| Formula | Symmetry | Case | Method | Remark | Result |
|---|---|---|---|---|---|
| Co2Pt2CuNi | Pmm2 | 1 + 1 superlattice | LDA (VWN) | - | magnetization M 0.8 Bohr magnetons per atom |
| orthorhombic ordered In0.5Al0.5P | Pmc21 | - | PBE+D3 | - | volume per atom 23 Å3/atom |
| InSe (indium monoselenide) | - | two-dimensional crystal, bilayer, one layer rotated by 180°, Se directly above Se | PET-MAD-S 1.6+D3(BJ) (machine-learned potential) | - | adhesion energy between the two layers 0.156 J m-2 |
| NaLiSe2 | P63/mmc | - | DFT (r2SCAN) | - | calculated bandgap energy 0.7 eV |
| orthorhombic Nb2Re | Fmmm | - | DFT (PBEsol) | - | electronic DOS in a window of about ±0.4 eV centered on the Fermi energy 0.622 states/eV per atom |
| CdHgS2 | Pmn21 | - | GLLB-SC | - | average electron effective mass 0.10 m_0 |
| NaBiTe2 | I41/amd | - | RPBE+D3 | doubtful: it includes the strain energy of another functional's geometry | heat of formation -0.5 eV per atom |
| ScGaAlBP4 | Pm | 1 + 1 superlattice | DFT (PBE) | - | heat of formation -0.4 eV per atom |
| tetragonal CoPtCu2 | P4mm | - | DFT (PBE) | - | electronic DOS in a window of about ±0.4 eV centered on the Fermi energy 0.804 states/eV per atom; spin polarisation of the electronic states near the Fermi level -51.21 %; largest local spin magnetic moment μ_spin 1.748 μB |
| CuAu-ordered Ga2PAs | P-4m2 | - | DFT (PBEsol) | - | density ρ 4.775 g/cm³; average nearest-neighbour interatomic distance 2.388 angstrom; cell length a 3.923 angstrom; unit cell dimension c 5.545 angstrom; average distance d_avg from Ga to the 4 nearest atoms 2.402 angstrom |
| MnFeCo2Pd2Ni2 | Pmmm | 2 + 2 superlattice | DFT (PBE) | - | magnetization M 1.4 Bohr magnetons per atom |
| rhombohedral ordered Ga0.5Al0.5As | R3m | - | GFN1-xTB (tight binding) | - | volume per atom 23 Å3/atom |
| In2PAs | P-4m2 | - | DFT (PBE) | doubtful: the gap is so narrow that the bands may be crossed or inverted | calculated bandgap energy 0.1 eV |
| ordered In0.5Ga0.5Te | - | two-dimensional crystal, bilayer, parallel stacking, Te above a hollow site | HSEsol | - | calculated bandgap energy 1.5 eV |
| orthorhombic ScNbSi2 | Pmn21 | - | PET-OMAD-S (machine-learned potential) | - | B_0 134 GPa |
| HfSnCl8 | P2 | 1 + 1 superlattice | DFT (r2SCAN) | - | average electron effective mass 2.80 m_0 |